Computed values

Crystal & Symmetry & Functional & G [GPa] & Young's modulus (Y) [GPa] & Poisson's ratio ν & Calculated density [g/cc] & Bulk modulus B [GPa] & Universal anisotropy index (5G_V/G_R + K_V/K_R − 6) \\
\hline
Ru₄TiSc₃ & P4/mmm & DFT (r2SCAN) & 71.5 & 188 & 0.31 & 7.73 & 168 & 0.47 \\